Calculated properties

Formula & Symmetry & System & Method & Result & expt. \\
\hline
C$_{20}$H$_{16}$Br$_2$ & #2 & at 3 GPa & HSE06+D3 & calculated lowest direct band-gap energy E$_{dir}$ 4.160 eV & - \\
Ti$_4$Ir$_2$Co$_4$NiPtAl$_4$ & #121 & - & BEEF-vdW & N(E) within ~0.4 eV of E$_F$ 0.575 states/eV per atom; spin polarisation of the electronic states near the Fermi level 23.49 %; max. atomic spin moment m$_s$ 1.025 Bohr magnetons & - \\
LaIrSbO$_6$ & #149 & - & LAK & calculated E$_g$ 0.00 eV & - \\
IrAlO$_4$ & #109 & - & MS-B86bl & N(E) within ~0.4 eV of E$_F$ 0.314 states/eV per atom & - \\
WRu$_3$CoSi$_5$ & #99 & - & r2SCAN+rVV10 & cell volume per atom 12.2 Å^3/atom & - \\
NbIrCo6 & P4/mmm & - & PBEsol+DMFT & calculated E$_g$ 0.00 eV & - \\
CeP$_5$ & #11 & - & PBEsol+D4 & net spin moment 0.00 μB per atom & - \\
XeBr$_2$ & #139 & - & r2SCAN+D4 & min. optical phonon freq. at Γ (imag. as negative) 47.19 cm⁻¹; relative permittivity ε$_r$ (electronic contribution, averaged over directions) 2.730; static refractive index n(0) averaged over directions 1.652; optical anisotropy Δn (n$_e$ − n$_o$) 0.521 & - \\
BaAu$_5$ & #191 & - & LDA & N(E) within ~0.2 eV of E$_F$ 0.475 states/eV per atom & - \\
Fe$_4$PdPtB$_4$ & #83 & alternating spin-up and spin-down (001) planes & PBEsol & unit-cell edge length a 5.550 Å; unit cell dimension c 3.071 Å; volumetric mass density 9.973 g/cm^3; mean NN distance 2.036 Å & - \\
W$_2$Pd$_2$AgAu & #74 & at 4 GPa & PBEsol & cell volume per atom 15.3 Å^3/atom & - \\
cubic CdSe & #216 & - & PBEsol & Hill-averaged shear modulus G$_H$ 15.31 GPa; E$_{VRH}$ 41.86 GPa; c$_{11}$ 63.98 GPa; c$_{12}$ 46.72 GPa; c$_{44}$ 22.46 GPa & CdSe (F-43m): Young's modulus 53 GPa (film, on GaSb (211)B substrate, nanoindentation); CdSe (P63mc): shear modulus 15 GPa (polycrystal, 298 K) \\
NbVF$_6$ & #139 & - & HSE06 & max. atomic spin moment m$_s$ 2.618 Bohr magnetons & - \\
W$_2$Mo$_2$SSe$_7$ & #156 & under biaxial strain of +1% in the (0001) plane & r2SCAN+rVV10 & m$_h$* (harmonic average over directions) 1.049 m0; total energy per atom referenced to zero strain 2.814 meV per atom; average in-plane stress (tensile positive) 2.297 GPa & - \\
BeZnSeTe & #25 & - & HISS & calculated E$_g$ 2.61 eV & - \\
Ni6Cu5Al & Immm & - & EAM (force field) & bulk modulus K 124 GPa & - \\